First-principles data

Pm5Ag3 (P4/mmm) by r2SCAN => E_f -0.21 eV per atom
W2SrO6 (C2/m) by r2SCAN+U => E_f -2.47 eV per atom
Mn2Pt9Sb (P4/mmm) by r2SCAN => E_f -0.41 eV per atom
ZnY2O4 (C2/m) by r2SCANh => E_f -3.19 eV per atom
ZnTe (F-43m) by PBEsol => E_f -0.40 eV per atom; vs lab value: formation enthalpy -30 kcal/mol (298 K)
Cr3Si-type NiV3 by r2SCAN => E_f -0.17 eV per atom
Ga4ZnCa (Cmcm) by r2SCAN => E_f -0.26 eV per atom
CdRuY2 (P4/mmm) by r2SCAN+rVV10 => E_f -0.40 eV per atom
ZnCd2Se3 (Imm2) by r2SCAN => E_f -0.79 eV per atom
Pr3O4Br (Cmcm) by r2SCAN+rVV10 => E_f -3.44 eV per atom
TcCr8 (I4/mmm) by r2SCAN => E_f 0.04 eV per atom
Sc5SbSe4 (Immm) by r2SCAN+rVV10 => E_f -1.67 eV per atom
Ti2ZrSb (Cmcm) by PBEsol => E_f -0.54 eV per atom
Ni2Se (P4/nmm) by r2SCAN => E_f 0.00 eV per atom
Al4Fe3Mn2 (I4/mmm) by r2SCAN => E_f -0.22 eV per atom
ScZrN2 (R-3m) by r2SCAN => E_f -2.10 eV per atom
Ta2KTe4 (C2/m) by r2SCAN+rVV10 => E_f -0.61 eV per atom
SrGa2O7B2 (R-3c) by r2SCAN => E_f -2.53 eV per atom
CaSb (Fm-3m) by r2SCAN => E_f -0.79 eV per atom
Fe6ZrGe4 (R-3m) by r2SCAN => E_f -0.22 eV per atom
SnCdAg2Te3S (Cm) by r2SCAN+rVV10 => E_f -0.27 eV per atom
GaTcRu2 (Fm-3m) by r2SCAN => E_f -0.10 eV per atom
ZrCo2O6 (P-31m) by r2SCAN => E_f -1.90 eV per atom
cryolite-type CuNa3F6 by r2SCAN+U => E_f -2.51 eV per atom